We ran r2SCAN meta-GGA on double perovskite Sr2AlTaO6 and found that its electronic permittivity is 4.02, its lowest optical vibration at Γ is 47 cm⁻¹, its highest vibration at Γ, with the longitudinal shift is 868 cm⁻¹ and its mean frequency of the polar vibrations is 198 cm⁻¹. When orthorhombic PbAl2O4 in Ama2, No. 40 is calculated with r2SCAN meta-GGA, the electronic permittivity is 3.55, the lowest optical vibration at Γ is 33 cm⁻¹ and the highest vibration at Γ, with the longitudinal shift is 908 cm⁻¹. When ZnInSbTe in R3m is calculated with r2SCAN meta-GGA, the electronic permittivity is 10.75. When orthorhombic Cs2LaI3Br2 in Cmcm, No. 63 is calculated with r2SCAN meta-GGA, the electronic permittivity is 3.50, the lowest optical vibration at Γ is 18 cm⁻¹ and the highest vibration at Γ, with the longitudinal shift is 156 cm⁻¹. When rhombohedral HoCuSnCl6 in R3, No. 146 is calculated with GGA-PBEsol, the electronic permittivity is 4.13, the lowest optical vibration at Γ is 42 cm⁻¹, the highest vibration at Γ, with the longitudinal shift is 289 cm⁻¹ and the mean frequency of the polar vibrations is 75 cm⁻¹. We ran r2SCAN meta-GGA on hexagonal Nd3CuSnS7 in P6_3, No. 173 and found that its electronic permittivity is 7.03, its lowest optical vibration at Γ is 44 cm⁻¹, its highest vibration at Γ, with the longitudinal shift is 394 cm⁻¹ and its mean frequency of the polar vibrations is 134 cm⁻¹. We ran r2SCAN meta-GGA on tetragonal Li2GeF6 in P4_2/mnm, No. 136 and found that its electronic permittivity is 2.06, its lowest optical vibration at Γ is 74 cm⁻¹, its highest vibration at Γ, with the longitudinal shift is 680 cm⁻¹, its lowest polar vibration is 250 cm⁻¹ and its static birefringence is 0.14. When triclinic BiBeF5 in P1, No. 1 is calculated with r2SCAN meta-GGA, the electronic permittivity is 2.64. When rhombohedral Na5Si(PO4)3 in R32, No. 155 is calculated with r2SCAN meta-GGA, the electronic permittivity is 2.44, the lowest optical vibration is 47 cm⁻¹, the highest vibration at Γ, with the longitudinal shift is 1198 cm⁻¹ and the polar coupling factor 1/ε∞ − 1/ε0 is 0.310. When monoclinic RbSb2F7 in P2_1/m, No. 11 is calculated with r2SCAN meta-GGA, the electronic permittivity is 2.36, the lowest optical vibration at Γ is 4 cm⁻¹, the highest vibration at Γ, with the longitudinal shift is 583 cm⁻¹ and the lowest polar vibration is 4 cm⁻¹. When defect chalcopyrite ZnGa2S4 in I-4 is calculated with r2SCAN meta-GGA, the electronic permittivity is 5.51, the lowest optical vibration at Γ is 110 cm⁻¹, the highest vibration at Γ, with the longitudinal shift is 395 cm⁻¹ and the mean frequency of the polar vibrations is 215 cm⁻¹. We ran r2SCAN meta-GGA on Pb4O3I2 in C222 and found that its electronic permittivity is 6.71.